YbGa5 (space group I4/mmm) by r²SCAN => Yb 5d projected DOS at the Fermi level (states/eV per Yb atom) 0.37, Yb 4f projected DOS at the Fermi level (states/eV per Yb atom) 0.34, Ga 4s projected DOS at the Fermi level (states/eV per Ga atom) 0.041, Ga 4p projected DOS at the Fermi level (states/eV per Ga atom) 0.16
MgSnSb (space group P21/m) by r²SCAN+rVV10 => ε″ (interband, 3 eV) 23, ε″ (interband, 5 eV) 7.4
K2CuNiO4 (space group Fdd2) by r²SCAN+U => 2p-projected electron count per O site in the occupied bands 5.0, centroid of the occupied O 2p PDOS (E_VBM = 0) -2.44 eV
GeS (space group Amm2) by r²SCAN+rVV10 => N(EF) 0.051 per eV per atom
FeAl2S4 (space group I-4) by r²SCAN => electron mass m* in the basal (ab) plane 12 m_e, c-axis electron effective mass 4.1 m_e
Ca4MgGa3 (space group P4/mmm) by r²SCAN => reflection dip wavelength λ_dip 580 nm, dip reflectivity R_dip 55 %
YZnSn (space group P63/mmc) by r²SCAN => Fermi-level density of states g(EF) in the presence of SOC 0.15 per eV per atom
ZnInTiF6 (space group C2/c) by r²SCAN+U => ΔEf -2.87 eV/atom
Y2CuP (space group Amm2) by r²SCAN => N(EF) 0.49 per eV per atom
MgAu6 (space group P4/mmm) by r²SCAN => ε″ (interband, 3 eV) 8.0, ε″ (interband, 5 eV) 4.8
Mn2SnF6 (space group P-31m) by HSE => computed band-gap energy 4.44 eV
La4BiNTe (space group Cmcm) by r²SCAN+rVV10 => N(EF) 0.60 per eV per atom